DFT results

compound  space group  system  theory  result  observed
4Hc-TaSe2  P63mc  -  r²SCAN+rVV10  a 3.451 Å; length of lattice vector c 25.80 Å  a = 3.436, c = 25.532 Å (4Hc)
FeCo4  P-6m2  -  GGA-PBEsol  a 2.447 Å; length of lattice vector c 19.98 Å  -
SrAgO2  P4/mmm  N substituting for O, 1 in 16  GGA-PBEsol  a 4.164 Å; length of lattice vector c 3.355 Å; ⟨d⟩ from the doped site to its 2 NNs 2.032 Å; per-atom volume change ΔV/V_0 0.232 %  -
PtSSe  Cm  I-on-Se substitution (ISe) (site 3 of 4), dopant: I, 12.5%  r²SCAN+D3(BJ)  a 22.25 Å; lattice constant b 3.648 Å; length of lattice vector c 6.318 Å; ⟨d⟩ from the doped site to its 3 NNs 2.735 Å; per-atom volume change ΔV/V_0 2.931 %  -
CaSi3  I4/mmm  Al substituting for Si (site 2 of 2), 1 in 48  r²SCAN  a 7.221 Å; length of lattice vector c 11.38 Å; ⟨d⟩ from the doped site to its 5 NNs 2.617 Å; per-atom volume change ΔV/V_0 0.112 %  -
AgZn2GaSe4  Pm  Cd-on-Ga substitution (CdGa), 1 of 4 replaced  r²SCAN  a 6.762 Å; lattice constant b 4.005 Å; length of lattice vector c 7.144 Å; ⟨d⟩ from the doped site to its 4 NNs 2.657 Å; per-atom volume change ΔV/V_0 0.852 %  -
Co6Ga5Al  Cmmm  -  r²SCAN  a 4.016 Å; lattice constant b 12.05 Å; length of lattice vector c 5.682 Å; volumetric mass density 8.806 g/cc; mean nearest-neighbour distance 2.454 Å; shortest interatomic contact 2.446 Å  -
ScPd5Zn4  P4/mmm  -  r²SCAN  a 3.189 Å; length of lattice vector c 14.46 Å; volumetric mass density 9.467 g/cc; mean nearest-neighbour distance 2.665 Å; shortest interatomic contact 2.635 Å  -
La3Ag3In  P-1  -  r²SCAN  a 4.619 Å; lattice constant b 6.088 Å; length of lattice vector c 15.31 Å  -
Sb2Se2Te  R-3m  I-on-Te substitution (ITe), 1 of 7 replaced  r²SCAN+D3(BJ)  a 4.146 Å; length of lattice vector c 29.55 Å; ⟨d⟩ from the doped site to its 6 NNs 3.311 Å; per-atom volume change ΔV/V_0 1.782 %  -
NbPt2Al5  Fmmm  -  r²SCAN  a 5.759 Å; lattice constant b 5.762 Å; length of lattice vector c 14.75 Å; volumetric mass density 8.386 g/cc; mean nearest-neighbour distance 2.594 Å; mean Nb–neighbor distance (12 nearest neighbors) 2.862 Å  -
beta-silver gallium oxide  -  Ge-on-Ga substitution (GeGa), 1 of 8 replaced  r²SCAN  a 5.538 Å; lattice constant b 7.188 Å; length of lattice vector c 5.512 Å; ⟨d⟩ from the doped site to its 4 NNs 1.765 Å; per-atom volume change ΔV/V_0 0.644 %  -